Relaxed structures from a DFT study of SiCl4 adsorbed on Si-terminated PtSi(011) (axes b < a < c) precovered with 5.7 Cl per nm²

They can include metastable forms and reference structures, such as a clean host or a free molecule. Learned potentials proposed many of the starting structures, and made any amorphous part.

A slab (Cl13Pt48Si49), relaxed in rev-vdW-DF2 with the first 48 atoms held:
110
Lattice="13.2958 0 0 -5.9615 11.8844 0 0 0 30" pbc="T T F"
Si 6.135 1.099 6
Si 12.101 1.52 6
Si 1.321 4.07 6
Si 7.286 4.491 6
Si -3.494 7.041 6
Si 2.472 7.462 6
Si 4.988 10.012 6
Si -2.342 10.433 6
Pt 3.877 0.831 6.859
Pt 8.06 2.352 6.859
Pt -0.938 3.802 6.859
Pt 3.245 5.323 6.859
Pt 7.544 6.773 6.859
Pt -1.569 8.294 6.859
Pt 2.729 9.744 6.859
Pt 6.912 11.265 6.859
Pt 10.164 0.376 7.21
Pt 1.167 1.826 7.21
Pt 5.35 3.347 7.21
Pt 9.648 4.797 7.21
Pt 0.535 6.318 7.21
Pt 4.834 7.768 7.21
Pt -4.279 9.289 7.21
Pt 0.019 10.739 7.21
Si 7.906 0.108 8.069
Si 10.422 2.658 8.069
Si 3.091 3.079 8.069
Si 5.607 5.629 8.069
Si -1.723 6.051 8.069
Si 0.793 8.601 8.069
Si 6.758 9.022 8.069
Si -4.021 11.572 8.069
Si 4.608 0.151 9.099
Si 7.124 2.701 9.099
Si -0.206 3.122 9.099
Si 2.31 5.672 9.099
Si 8.275 6.093 9.099
Si -2.505 8.643 9.099
Si 3.461 9.065 9.099
Si 5.977 11.615 9.099
Pt 0.567 0.984 9.958
Pt 4.866 2.433 9.958
Pt 9.049 3.955 9.958
Pt 0.051 5.405 9.958
Pt 4.234 6.926 9.958
Pt 8.533 8.376 9.958
Pt -0.58 9.897 9.958
Pt 3.719 11.347 9.958
Pt 6.955 0.469 10.256
Pt 11.173 1.959 10.305
Pt 2.121 3.443 10.264
Pt 6.364 4.925 10.268
Pt -2.691 6.41 10.261
Pt 1.554 7.918 10.292
Pt 5.792 9.372 10.259
Pt -3.267 10.871 10.277
Si 2.85 1.302 11.078
Si 8.931 1.634 11.106
Si -1.965 4.273 11.091
Si 4.114 4.624 11.08
Si 6.522 7.233 11.08
Si -0.696 7.591 11.081
Si 1.731 10.215 11.137
Si 7.785 10.56 11.07
Si 4.38 10.532 12.225
Si -0.457 1.218 12.285
Si 5.513 1.628 12.259
Si 8.024 4.194 12.293
Si 0.714 4.615 12.287
Si 3.203 7.173 12.3
Si 9.189 7.566 12.293
Si -1.654 10.106 12.27
Pt 0.317 11.254 12.89
Pt 5.202 8.331 13.045
Pt 10.498 0.924 13.127
Pt 1.53 2.404 13.064
Pt 5.672 3.936 13.054
Pt 10.027 5.363 13.051
Pt 0.882 6.929 13.086
Pt -3.964 9.877 13.072
Pt 3.546 0.427 13.17
Pt 7.843 1.945 13.158
Pt -1.233 3.397 13.178
Pt 3.011 4.876 13.173
Pt 7.231 6.362 13.174
Pt -1.802 7.834 13.164
Pt 6.681 10.815 13.154
Pt 2.466 9.393 13.288
Si 1.285 0.165 14.114
Si 3.792 2.716 14.105
Si 9.799 3.117 14.113
Si -1.012 5.696 14.111
Si 4.963 6.103 14.11
Si 7.453 8.656 14.113
Si 0.171 9.109 14.099
Si 3.177 11.375 14.517
Cl 7.575 0.553 15.566
Cl 0.868 0.365 16.124
Cl 4.163 2.441 16.12
Cl 9.468 3.406 16.13
Cl -0.657 5.438 16.129
Cl 4.597 6.293 16.128
Cl 7.758 8.425 16.141
Cl -0.372 9.374 16.075
Cl 4.312 10.716 16.132
Cl 1.808 7.264 18.229
Cl 4.692 8.656 19.127
Cl 1.906 10.482 19.054
Si 2.68 8.641 19.448
Cl 2.313 8.156 21.39

A slab (Cl13Pt48Si49), relaxed in rev-vdW-DF2 with the first 48 atoms held:
110
Lattice="13.2958 0 0 -5.9615 11.8844 0 0 0 30" pbc="T T F"
Si 6.135 1.099 6
Si 12.101 1.52 6
Si 1.321 4.07 6
Si 7.286 4.491 6
Si -3.494 7.041 6
Si 2.472 7.462 6
Si 4.988 10.012 6
Si -2.342 10.433 6
Pt 3.877 0.831 6.859
Pt 8.06 2.352 6.859
Pt -0.938 3.802 6.859
Pt 3.245 5.323 6.859
Pt 7.544 6.773 6.859
Pt -1.569 8.294 6.859
Pt 2.729 9.744 6.859
Pt 6.912 11.265 6.859
Pt 10.164 0.376 7.21
Pt 1.167 1.826 7.21
Pt 5.35 3.347 7.21
Pt 9.648 4.797 7.21
Pt 0.535 6.318 7.21
Pt 4.834 7.768 7.21
Pt -4.279 9.289 7.21
Pt 0.019 10.739 7.21
Si 7.906 0.108 8.069
Si 10.422 2.658 8.069
Si 3.091 3.079 8.069
Si 5.607 5.629 8.069
Si -1.723 6.051 8.069
Si 0.793 8.601 8.069
Si 6.758 9.022 8.069
Si -4.021 11.572 8.069
Si 4.608 0.151 9.099
Si 7.124 2.701 9.099
Si -0.206 3.122 9.099
Si 2.31 5.672 9.099
Si 8.275 6.093 9.099
Si -2.505 8.643 9.099
Si 3.461 9.065 9.099
Si 5.977 11.615 9.099
Pt 0.567 0.984 9.958
Pt 4.866 2.433 9.958
Pt 9.049 3.955 9.958
Pt 0.051 5.405 9.958
Pt 4.234 6.926 9.958
Pt 8.533 8.376 9.958
Pt -0.58 9.897 9.958
Pt 3.719 11.347 9.958
Pt 6.955 0.469 10.256
Pt 11.173 1.959 10.305
Pt 2.121 3.443 10.264
Pt 6.364 4.925 10.268
Pt -2.691 6.41 10.261
Pt 1.554 7.918 10.292
Pt 5.792 9.372 10.259
Pt -3.267 10.871 10.277
Si 2.85 1.302 11.078
Si 8.931 1.634 11.106
Si -1.965 4.273 11.091
Si 4.114 4.624 11.08
Si 6.521 7.233 11.08
Si -0.696 7.591 11.081
Si 1.731 10.215 11.137
Si 7.784 10.56 11.07
Si 4.379 10.532 12.226
Si -0.458 1.218 12.285
Si 5.512 1.628 12.259
Si 8.024 4.194 12.293
Si 0.714 4.615 12.287
Si 3.203 7.173 12.3
Si 9.189 7.565 12.293
Si -1.655 10.106 12.27
Pt 0.317 11.254 12.89
Pt 5.202 8.331 13.045
Pt 10.497 0.924 13.128
Pt 1.53 2.404 13.064
Pt 5.671 3.936 13.054
Pt 10.026 5.363 13.05
Pt 0.881 6.929 13.086
Pt -3.964 9.877 13.071
Pt 3.546 0.427 13.17
Pt 7.842 1.945 13.158
Pt -1.233 3.397 13.177
Pt 3.011 4.876 13.173
Pt 7.23 6.362 13.174
Pt -1.803 7.833 13.163
Pt 6.68 10.815 13.154
Pt 2.465 9.392 13.288
Si 1.285 0.165 14.113
Si 3.791 2.716 14.105
Si 9.799 3.116 14.112
Si -1.013 5.695 14.111
Si 4.962 6.103 14.11
Si 7.453 8.656 14.113
Si 0.17 9.109 14.098
Si 3.176 11.374 14.517
Cl 7.573 0.552 15.566
Cl 0.867 0.365 16.124
Cl 4.162 2.441 16.12
Cl 9.467 3.405 16.13
Cl -0.66 5.436 16.128
Cl 4.594 6.295 16.128
Cl 7.758 8.424 16.141
Cl -0.378 9.375 16.072
Cl 4.31 10.716 16.134
Cl 1.777 7.246 18.223
Cl 1.868 10.468 19.033
Cl 4.654 8.643 19.134
Si 2.64 8.629 19.441
Cl 2.258 8.153 21.383

A slab (Cl13Pt48Si49), relaxed in rev-vdW-DF2 with the first 48 atoms held:
110
Lattice="13.2958 0 0 -5.9615 11.8844 0 0 0 30" pbc="T T F"
Si 6.135 1.099 6
Si 12.101 1.52 6
Si 1.321 4.07 6
Si 7.286 4.491 6
Si -3.494 7.041 6
Si 2.472 7.462 6
Si 4.988 10.012 6
Si -2.342 10.433 6
Pt 3.877 0.831 6.859
Pt 8.06 2.352 6.859
Pt -0.938 3.802 6.859
Pt 3.245 5.323 6.859
Pt 7.544 6.773 6.859
Pt -1.569 8.294 6.859
Pt 2.729 9.744 6.859
Pt 6.912 11.265 6.859
Pt 10.164 0.376 7.21
Pt 1.167 1.826 7.21
Pt 5.35 3.347 7.21
Pt 9.648 4.797 7.21
Pt 0.535 6.318 7.21
Pt 4.834 7.768 7.21
Pt -4.279 9.289 7.21
Pt 0.019 10.739 7.21
Si 7.906 0.108 8.069
Si 10.422 2.658 8.069
Si 3.091 3.079 8.069
Si 5.607 5.629 8.069
Si -1.723 6.051 8.069
Si 0.793 8.601 8.069
Si 6.758 9.022 8.069
Si -4.021 11.572 8.069
Si 4.608 0.151 9.099
Si 7.124 2.701 9.099
Si -0.206 3.122 9.099
Si 2.31 5.672 9.099
Si 8.275 6.093 9.099
Si -2.505 8.643 9.099
Si 3.461 9.065 9.099
Si 5.977 11.615 9.099
Pt 0.567 0.984 9.958
Pt 4.866 2.433 9.958
Pt 9.049 3.955 9.958
Pt 0.051 5.405 9.958
Pt 4.234 6.926 9.958
Pt 8.533 8.376 9.958
Pt -0.58 9.897 9.958
Pt 3.719 11.347 9.958
Pt 6.938 0.469 10.264
Pt 11.181 1.976 10.29
Pt 2.126 3.429 10.257
Pt 6.363 4.928 10.277
Pt -2.674 6.411 10.258
Pt 1.543 7.901 10.305
Pt 5.789 9.386 10.264
Pt -3.264 10.867 10.27
Si 2.856 1.29 11.081
Si 8.931 1.65 11.084
Si -1.939 4.273 11.136
Si 4.118 4.617 11.068
Si 6.518 7.244 11.078
Si -0.699 7.577 11.104
Si 1.701 10.215 11.091
Si 7.782 10.566 11.081
Si 0.71 4.59 12.223
Si -0.465 1.228 12.297
Si 5.523 1.621 12.296
Si 7.974 4.161 12.272
Si 3.211 7.16 12.283
Si 9.18 7.571 12.26
Si -1.605 10.139 12.294
Si 4.382 10.556 12.285
Pt 9.943 5.308 12.896
Pt 1.532 2.389 13.04
Pt 10.511 0.986 13.079
Pt 5.664 3.935 13.07
Pt 3.012 4.875 13.149
Pt 0.87 6.862 13.129
Pt 5.2 8.345 13.063
Pt -3.956 9.879 13.059
Pt 0.398 11.304 13.057
Pt 3.562 0.422 13.179
Pt 7.827 1.891 13.172
Pt 7.215 6.369 13.17
Pt -1.786 7.888 13.157
Pt 2.435 9.336 13.173
Pt 6.679 10.817 13.173
Pt -1.202 3.449 13.283
Si 1.291 0.164 14.115
Si 3.779 2.719 14.107
Si 9.804 3.161 14.103
Si 4.952 6.107 14.111
Si 7.46 8.657 14.106
Si 0.174 9.054 14.109
Si 2.66 11.634 14.112
Si -0.489 5.428 14.521
Cl -2.062 6.502 15.551
Cl 0.898 0.369 16.131
Cl 4.052 2.522 16.137
Cl 9.312 3.4 16.099
Cl 4.534 6.31 16.121
Cl 7.834 8.383 16.121
Cl -0.142 9.328 16.129
Cl 3.053 11.346 16.116
Cl 0.613 4.766 16.157
Cl 6.797 1.562 18.284
Cl -1.902 11.561 18.494
Si 5.836 0.14 19.378
Cl 1.038 10.357 19.486
Cl 5.489 0.848 21.254

A slab (Cl13Pt48Si49), relaxed in rev-vdW-DF2 with the first 48 atoms held:
110
Lattice="13.2958 0 0 -5.9615 11.8844 0 0 0 30" pbc="T T F"
Si 6.135 1.099 6
Si 12.101 1.52 6
Si 1.321 4.07 6
Si 7.286 4.491 6
Si -3.494 7.041 6
Si 2.472 7.462 6
Si 4.988 10.012 6
Si -2.342 10.433 6
Pt 3.877 0.831 6.859
Pt 8.06 2.352 6.859
Pt -0.938 3.802 6.859
Pt 3.245 5.323 6.859
Pt 7.544 6.773 6.859
Pt -1.569 8.294 6.859
Pt 2.729 9.744 6.859
Pt 6.912 11.265 6.859
Pt 10.164 0.376 7.21
Pt 1.167 1.826 7.21
Pt 5.35 3.347 7.21
Pt 9.648 4.797 7.21
Pt 0.535 6.318 7.21
Pt 4.834 7.768 7.21
Pt -4.279 9.289 7.21
Pt 0.019 10.739 7.21
Si 7.906 0.108 8.069
Si 10.422 2.658 8.069
Si 3.091 3.079 8.069
Si 5.607 5.629 8.069
Si -1.723 6.051 8.069
Si 0.793 8.601 8.069
Si 6.758 9.022 8.069
Si -4.021 11.572 8.069
Si 4.608 0.151 9.099
Si 7.124 2.701 9.099
Si -0.206 3.122 9.099
Si 2.31 5.672 9.099
Si 8.275 6.093 9.099
Si -2.505 8.643 9.099
Si 3.461 9.065 9.099
Si 5.977 11.615 9.099
Pt 0.567 0.984 9.958
Pt 4.866 2.433 9.958
Pt 9.049 3.955 9.958
Pt 0.051 5.405 9.958
Pt 4.234 6.926 9.958
Pt 8.533 8.376 9.958
Pt -0.58 9.897 9.958
Pt 3.719 11.347 9.958
Pt 6.937 0.468 10.264
Pt 11.182 1.977 10.289
Pt 2.127 3.429 10.256
Pt 6.363 4.928 10.278
Pt -2.674 6.412 10.258
Pt 1.543 7.901 10.305
Pt 5.788 9.384 10.262
Pt -3.263 10.867 10.272
Si 2.857 1.29 11.083
Si 8.931 1.65 11.082
Si -1.939 4.275 11.136
Si 4.118 4.617 11.07
Si 6.518 7.244 11.08
Si -0.7 7.578 11.108
Si 1.7 10.215 11.091
Si 7.783 10.564 11.076
Si 0.712 4.59 12.223
Si -0.466 1.231 12.293
Si 5.52 1.619 12.296
Si 7.973 4.163 12.271
Si 3.212 7.157 12.284
Si 9.181 7.574 12.261
Si -1.607 10.14 12.296
Si 4.38 10.557 12.284
Pt 9.942 5.31 12.896
Pt 1.536 2.393 13.035
Pt 10.509 0.988 13.076
Pt 5.665 3.932 13.074
Pt 0.871 6.861 13.129
Pt 5.199 8.344 13.062
Pt -3.958 9.881 13.066
Pt 0.397 11.303 13.057
Pt 3.559 0.422 13.184
Pt 7.825 1.893 13.168
Pt 3.015 4.871 13.154
Pt 7.216 6.37 13.173
Pt -1.784 7.892 13.163
Pt 2.437 9.336 13.174
Pt 6.675 10.814 13.161
Pt -1.202 3.45 13.282
Si 1.278 0.171 14.101
Si 3.784 2.714 14.117
Si 9.804 3.162 14.102
Si 4.953 6.106 14.114
Si 7.458 8.659 14.108
Si 0.18 9.053 14.111
Si 2.658 11.637 14.111
Si -0.487 5.426 14.522
Cl -2.059 6.505 15.551
Cl 0.77 0.43 16.083
Cl 4.074 2.476 16.145
Cl 9.308 3.4 16.095
Cl 4.536 6.308 16.124
Cl 7.824 8.408 16.127
Cl -0.095 9.305 16.141
Cl 3.035 11.381 16.123
Cl 0.61 4.757 16.16
Cl -2.438 10.885 18.14
Cl 1.99 1.695 19.353
Cl 7.796 10.626 19.409
Si -3.705 11.572 19.578
Cl -2.912 11.197 21.415

A slab (Cl13Pt48Si49), relaxed in rev-vdW-DF2 with the first 48 atoms held:
110
Lattice="13.2958 0 0 -5.9615 11.8844 0 0 0 30" pbc="T T F"
Si 6.135 1.099 6
Si 12.101 1.52 6
Si 1.321 4.07 6
Si 7.286 4.491 6
Si -3.494 7.041 6
Si 2.472 7.462 6
Si 4.988 10.012 6
Si -2.342 10.433 6
Pt 3.877 0.831 6.859
Pt 8.06 2.352 6.859
Pt -0.938 3.802 6.859
Pt 3.245 5.323 6.859
Pt 7.544 6.773 6.859
Pt -1.569 8.294 6.859
Pt 2.729 9.744 6.859
Pt 6.912 11.265 6.859
Pt 10.164 0.376 7.21
Pt 1.167 1.826 7.21
Pt 5.35 3.347 7.21
Pt 9.648 4.797 7.21
Pt 0.535 6.318 7.21
Pt 4.834 7.768 7.21
Pt -4.279 9.289 7.21
Pt 0.019 10.739 7.21
Si 7.906 0.108 8.069
Si 10.422 2.658 8.069
Si 3.091 3.079 8.069
Si 5.607 5.629 8.069
Si -1.723 6.051 8.069
Si 0.793 8.601 8.069
Si 6.758 9.022 8.069
Si -4.021 11.572 8.069
Si 4.608 0.151 9.099
Si 7.124 2.701 9.099
Si -0.206 3.122 9.099
Si 2.31 5.672 9.099
Si 8.275 6.093 9.099
Si -2.505 8.643 9.099
Si 3.461 9.065 9.099
Si 5.977 11.615 9.099
Pt 0.567 0.984 9.958
Pt 4.866 2.433 9.958
Pt 9.049 3.955 9.958
Pt 0.051 5.405 9.958
Pt 4.234 6.926 9.958
Pt 8.533 8.376 9.958
Pt -0.58 9.897 9.958
Pt 3.719 11.347 9.958
Pt 6.938 0.468 10.263
Pt 11.182 1.975 10.289
Pt 2.126 3.43 10.259
Pt 6.362 4.928 10.275
Pt -2.674 6.412 10.258
Pt 1.544 7.901 10.306
Pt 5.788 9.386 10.264
Pt -3.264 10.867 10.27
Si 2.854 1.29 11.08
Si 8.932 1.649 11.082
Si -1.939 4.273 11.132
Si 4.117 4.618 11.07
Si 6.518 7.244 11.078
Si -0.699 7.577 11.107
Si 1.702 10.215 11.092
Si 7.782 10.566 11.081
Si 0.714 4.59 12.225
Si -0.463 1.229 12.297
Si 5.522 1.62 12.293
Si 7.975 4.162 12.27
Si 3.21 7.159 12.285
Si 9.181 7.571 12.26
Si -1.605 10.137 12.293
Si 4.381 10.555 12.287
Pt 9.945 5.309 12.896
Pt 1.534 2.39 13.046
Pt 10.511 0.985 13.079
Pt 5.666 3.934 13.067
Pt 0.869 6.864 13.132
Pt 5.2 8.345 13.062
Pt -3.957 9.879 13.059
Pt 0.398 11.304 13.054
Pt 3.561 0.419 13.175
Pt 7.827 1.891 13.167
Pt 3.015 4.872 13.155
Pt 7.216 6.368 13.169
Pt -1.785 7.889 13.161
Pt 2.435 9.337 13.178
Pt 6.678 10.818 13.174
Pt -1.204 3.449 13.277
Si 1.29 0.165 14.115
Si 3.789 2.713 14.109
Si 9.801 3.16 14.1
Si 4.954 6.106 14.11
Si 7.458 8.657 14.105
Si 0.174 9.058 14.116
Si 2.657 11.636 14.112
Si -0.505 5.433 14.51
Cl -2.069 6.508 15.553
Cl 0.898 0.373 16.132
Cl 4.117 2.471 16.13
Cl 9.308 3.4 16.094
Cl 0.586 4.747 16.143
Cl 4.536 6.307 16.119
Cl 7.826 8.38 16.121
Cl -0.149 9.341 16.137
Cl 3.026 11.38 16.126
Cl 1.848 2.999 19.084
Cl 2.282 6.299 19.115
Cl 4.908 4.274 19.35
Si 2.952 4.526 19.858
Cl 2.774 4.527 21.886

A slab (Cl9Pt48Si48), relaxed in rev-vdW-DF2 with the first 48 atoms held:
105
Lattice="13.2958 0 0 -5.9615 11.8844 0 0 0 30" pbc="T T F"
Si 6.135 1.099 6
Si 12.101 1.52 6
Si 1.321 4.07 6
Si 7.286 4.491 6
Si -3.494 7.041 6
Si 2.472 7.462 6
Si 4.988 10.012 6
Si -2.342 10.433 6
Pt 3.877 0.831 6.859
Pt 8.06 2.352 6.859
Pt -0.938 3.802 6.859
Pt 3.245 5.323 6.859
Pt 7.544 6.773 6.859
Pt -1.569 8.294 6.859
Pt 2.729 9.744 6.859
Pt 6.912 11.265 6.859
Pt 10.164 0.376 7.21
Pt 1.167 1.826 7.21
Pt 5.35 3.347 7.21
Pt 9.648 4.797 7.21
Pt 0.535 6.318 7.21
Pt 4.834 7.768 7.21
Pt -4.279 9.289 7.21
Pt 0.019 10.739 7.21
Si 7.906 0.108 8.069
Si 10.422 2.658 8.069
Si 3.091 3.079 8.069
Si 5.607 5.629 8.069
Si -1.723 6.051 8.069
Si 0.793 8.601 8.069
Si 6.758 9.022 8.069
Si -4.021 11.572 8.069
Si 4.608 0.151 9.099
Si 7.124 2.701 9.099
Si -0.206 3.122 9.099
Si 2.31 5.672 9.099
Si 8.275 6.093 9.099
Si -2.505 8.643 9.099
Si 3.461 9.065 9.099
Si 5.977 11.615 9.099
Pt 0.567 0.984 9.958
Pt 4.866 2.433 9.958
Pt 9.049 3.955 9.958
Pt 0.051 5.405 9.958
Pt 4.234 6.926 9.958
Pt 8.533 8.376 9.958
Pt -0.58 9.897 9.958
Pt 3.719 11.347 9.958
Pt 6.955 0.469 10.258
Pt 11.172 1.959 10.307
Pt 2.121 3.443 10.264
Pt 6.365 4.925 10.27
Pt -2.691 6.41 10.262
Pt 1.554 7.918 10.29
Pt 5.793 9.372 10.259
Pt -3.266 10.87 10.276
Si 2.85 1.302 11.078
Si 8.93 1.635 11.107
Si -1.965 4.273 11.092
Si 4.115 4.623 11.08
Si 6.522 7.233 11.081
Si -0.697 7.592 11.081
Si 1.729 10.216 11.135
Si 7.785 10.56 11.07
Si 4.381 10.533 12.225
Si -0.458 1.216 12.285
Si 5.513 1.628 12.259
Si 8.023 4.194 12.293
Si 0.713 4.612 12.286
Si 3.204 7.171 12.297
Si 9.189 7.563 12.294
Si -1.654 10.104 12.27
Pt 0.316 11.25 12.895
Pt 5.202 8.332 13.045
Pt 10.498 0.92 13.135
Pt 1.531 2.402 13.063
Pt 5.671 3.937 13.057
Pt 10.027 5.361 13.052
Pt 0.882 6.927 13.078
Pt -3.963 9.875 13.07
Pt 3.547 0.426 13.169
Pt 7.843 1.946 13.159
Pt -1.233 3.395 13.178
Pt 3.01 4.875 13.171
Pt 7.228 6.362 13.176
Pt -1.801 7.833 13.167
Pt 6.682 10.814 13.155
Pt 2.467 9.391 13.282
Si 1.286 0.164 14.112
Si 3.791 2.714 14.104
Si 9.8 3.115 14.115
Si -1.01 5.694 14.111
Si 4.956 6.106 14.113
Si 7.454 8.655 14.113
Si 0.176 9.102 14.101
Si 3.176 11.368 14.521
Cl 7.562 0.564 15.548
Cl 0.871 0.364 16.123
Cl 4.164 2.438 16.118
Cl 9.47 3.406 16.132
Cl -0.641 5.438 16.124
Cl 4.554 6.313 16.126
Cl 7.767 8.419 16.138
Cl -0.316 9.34 16.095
Cl 4.269 10.705 16.163
